Simulation summary

* SrMg2Y (space group P4/mmm), (110) surface, 5.6 Å film: HSE06 (remark: doubtful: it includes the strain energy of another functional's geometry) surface energy 0.68 J/m²